* OH-terminated amorphous HfO$_{2}$ (6.7 OH nm⁻²), N atom (bonded to 2 N, and to Hf of the surface) of intact adsorbed benzotriazole, at a coverage of 0.84/nm²: r²SCAN on r²SCAN+rVV10 geometries (remark: one small patch, and a learned potential made the glass; less sure, as electrons probably drifted into a level that the hole pulls down) Q$_{Bader}$ of N (final state, incl. core-hole charge) -0.41 e, adsorbate Bader electron gain in the core-hole state (overstates charge transfer) 0.18
* Ti$_{3}$AlC(001)/monoclinic HfO$_{2}$(001)/Ti$_{3}$AlC(001), model's 8 Al atoms bonded to twelve Ti in the electrode in a stack: PBEsol on r²SCAN geometries (remark: atoms' shifts narrowly missed their lab check; one small model of the interface; the stack's own moments are left out; the frozen core made Al's shifts 12% off in test molecules) mean initial-state Al 2p binding energy shift relative to the electrode-interior average 0.00 eV, min. initial-state Al 2p BE shift vs. the mean BE inside the electrode -0.12 eV, maximum Al 2p initial-state CLS with respect to the average line position in the electrode interior 0.12 eV
* cobalt (space group No. 194), (0001) cleavage through a layer of substitutional Ni on Co sites, Ni areal density 4.78 nm⁻², i.e. 1 per 4 in-plane primitive cells, uncharged cell, interlayer spacing 1.98 Å at the cut: DFT-PBEsol (remark: not checked against measurements) relaxed cleavage energy (sum over both faces) 5.01 J m-2
* isolated C⁰–Os⁰ atom pair, different orbitals for different spins, lowest state found: scalar-relativistic r²SCAN net number of unpaired spins at a separation of 0.5 Å 0.00, net number of unpaired spins at a separation of 0.6 Å 0.00, net number of unpaired spins at a separation of 0.9 Å 0.00, net number of unpaired spins at a separation of 1 Å 0.00, net number of unpaired spins at a separation of 1.1 Å 2, net number of unpaired spins at a separation of 1.2 Å 2
* clean RuAl(110), C atom (bonded to 3 H and C; one of 2 alike) of intact adsorbed AlMe2(OiPr), at a coverage of 1.00/nm²: RPBE ΔSCF on r²SCAN+rVV10 geometries (remark: its lab check passed, but had no case like this; at best metastable, as a reacted form is lower) carbon 1s electron binding energy below the Fermi level after calibration against a single experimental peak 284.63 eV
* freestanding Hf$_{0.5}$Zr$_{0.5}$O$_{2}$ membrane with (001) faces and 2 cation layers, derived from the polar oIII polymorph (Pca2_1), polar axis c, Hf and Zr in alternate planes, 1×2 cell, with 1 × (O²⁻ added on the positive face and O²⁻ taken off on the negative face) per 53 Å² cell, faces named by its polarization as cut: r²SCAN+rVV10 (remark: not checked against measurements; the film left that phase as it relaxed, and what it became depends on the search) interlayer spacing between cation layers 1 and 2 (numbered from the positively polarized surface) 2.266 Å
* BCl3 adsorbed on amorphous InGaZnO4 with 6.9 OH per nm², coverage 0.86 per nm², intact: r²SCAN+rVV10 (remark: one small patch, and a learned potential made the glass; the surface is metastable, as it has a lower form; a bond of the surface opens) surface preparation energy (distortion to the adsorption geometry) 2.25 eV, deformation energy of the adsorbate 2.36 eV, interaction energy of the deformed adsorbate and surface -7.03 eV, non-local dispersion part of the adsorption energy -0.50 eV, change in zero-point vibrational energy on adsorption 0.03 eV, top harmonic vibrational wavenumber of the adsorbate 1196 cm⁻¹
* HCHO on the Mo/Si-terminated (110) surface of tetragonal MoSi$_{2}$: rev-vdW-DF2 ΔZPE_ads 0.08 eV, Bader net charge Q$_{ads}$ -1.45 e, work-function difference between the surface with and without the adsorbate, one adsorbate per 1.25 nm² -0.14 eV, top harmonic vibrational frequency of the adsorbed species 2960 cm⁻¹
* wurtzite aluminum nitride (space group No. 186), missing Al atom, lowest-energy configuration for each charge state: DD-r²SCAN (remark: not checked against measurements) lowest principal value of the force dipole tensor at defect charge q = -1, Fermi level at the top of the valence band (positive when it dilates the crystal) -2.6 eV, middle eigenvalue of the elastic dipole tensor, charge state -1, E$_{F}$ at the valence band maximum (positive for lattice expansion) 8.8 eV, largest elastic dipole eigenvalue at charge -1, Fermi energy at the valence-band maximum (positive if the lattice expands) 12.2 eV
* the third intermediate in the aqueous cleavage of the Si-Sn bond of SiH2(OH)-SnH3 (a cluster model of SiGeSn) by HF, 3 further explicit waters, etchant at 1 mol/L, associative path; at this point: with the bond broken and a new group on the center: B3LYP-D4/C-PCM silicon–tin separation along the bond to the leaving group 5.007 Å, Si–F distance to the incoming group 1.635 Å, angle between the newly formed bond and the leaving-group bond 89 deg
* atomic Mo adsorbed on Mo(110) precovered with 7.1 C per nm², 1.12 nm² cell: RPBE//rev-vdW-DF2 (remark: the same calculation in rev-vdW-DF2 missed its lab check on clean surfaces; the surface itself rearranges; the layer rearranges into a lower form than its reference; the layer has a lower arrangement that the search missed; the search may have missed a lower arrangement of the layer; may include a further rebuilding of the surface) formation energy with respect to Mo(s) -0.35 eV, ΔE$_{ads}$ relative to the clean surface (positive = weaker adsorption) -1.34 eV
* surface reaction SiCl$_{3}$_ads → SiCl$_{2}$_ads + Cl_ads on NiSi(010) terminated by both Ni and Si atoms (axis convention b < a < c): optB88-vdW//rev-vdW-DF2 (remark: not checked against measurements) ΔE$_{rxn}$ (species adsorbed separately) -0.66 eV
* β-Si$_{3}$N$_{4}$(0001) (NH$_{2}$: 6.0 nm⁻², NH: 6.0 nm⁻²), etch step (*N)2(*NH)SiF + HCl(g) + NH3(g) → (*N)2SiClF···*NH2 + NH3(g) (HCl adding across the Si-N back bond (to *NH), with NH3 as the proton's relay), supercell cross-section 1.50 nm²: transition-state theory on RPBE//r²SCAN+rVV10 (remark: r2SCAN+rVV10 missed its lab check on barriers; a higher saddle may lie on the way; the saddle covers only a later part of the step) common logarithm of the barrier-crossing rate coefficient in s⁻¹ from the beginning of the reaction path at 25 °C -36.5, common logarithm of the barrier-crossing rate coefficient in s⁻¹ from the beginning of the reaction path at 250 °C -15.5, common logarithm of the barrier-crossing rate coefficient in s⁻¹ from the beginning of the reaction path at 600 °C -4.2
* non-crystalline In–Ga–Zn oxide with [In]:[Ga]:[Zn] = 2:1:3, O atom (bonded to 2 In and 1 Ga at 1.79 to 2.20 Å), melt-quench model no. 2, without defects: DFT (r2SCAN) (remark: such values missed their lab check; a learned potential made the glass) ¹⁷O QCC (C_Q) 4.87 MHz, EFG asymmetry parameter η 0.45
* NH$_{3}$ on an otherwise clean W(110) surface, molecularly adsorbed at 0.88 per nm²: r²SCAN+rVV10 (remark: this method missed its lab check) E$_{ads}$ (negative for stable adsorption) -1.34 eV
* reaction of [TaO(OH)$_{3}$(H$_{2}$O)$_{2}$] with CH$_{2}$O$_{2}$ in water to give [Ta(CHO$_{2}$)(OH)$_{4}$(H$_{2}$O)] and H$_{2}$O, ligand, in any protonation state: formate: r²SCAN-D4/SMD//B3LYP-D4 with 12 explicit outer waters (remark: not checked against measurements, and ωB97M-V/SMD's mean absolute error on binding constants is 1.8 log units) decadic logarithm of K$_{eq}$ at 25 °C 4.0